Q: What does HSE06 give for a substitutional Ti impurity at the Sn site (Ti_{Sn}) in L12 Pt3Sn (1/8 substitution)?
A: The density of states within about 0.4 eV of the Fermi level is 0.241 states/eV per atom.

Q: What does HSE06 give for a neutral Ir-on-Pt antisite defect (Ir_{Pt}) (site 2 of 3) in IrPt3Ge4 (Pm) (supercell of 32 atoms)?
A: The density of states within about 0.4 eV of the Fermi level is 0.206 states/eV per atom.

Task: estimate the AM05 result for a substitutional Hf impurity at the Y site (Hf_{Y}) in Y2RuNi (P4/mmm) (1/16 substitution) (remark: doubtful: it includes the strain energy of another functional's geometry).
Answer: substitution energy -0.60 eV

Task: estimate the PBEsol result for WFePt2 (I4/mmm).
Answer: lattice constant a 3.773 Å, lattice constant c 7.890 Å, density 18.62 g/cm³, mean distance to the nearest neighbour 2.668 Å and shortest distance between two atoms 2.668 Å

Q: What does r2SCAN give for FrRbO4 (C2/m)?
A: The formation energy is -0.78 eV/atom.

Q: What does r²SCAN+D3(BJ)-ATM give for a substitutional As impurity at the Sn site (As_{Sn}) in A15 Mo3Sn (Pm-3n) (25% As substitution)?
A: The density of states within about 0.4 eV of the Fermi level is 0.515 states/eV per atom.

Q: What does r2SCAN give for a neutral Se-on-Ag antisite defect (Se_{Ag}) (site 1 of 2) in Ag2CuAlSe4 (I-4) (pure-element reservoirs, 32-atom supercell)?
A: The formation energy is 1.07 eV.

Q: What does r²SCAN+D3(BJ) give for a substitutional P impurity at the Te site (P_{Te}) in V3Te2 (I4/mmm) (1/10 substitution)?
A: The lattice constant a is 3.243 Å, the lattice constant c is 17.69 Å, the mean distance from the doped site to its 5 nearest neighbours is 2.435 Å and the change in volume per atom is -1.713 %.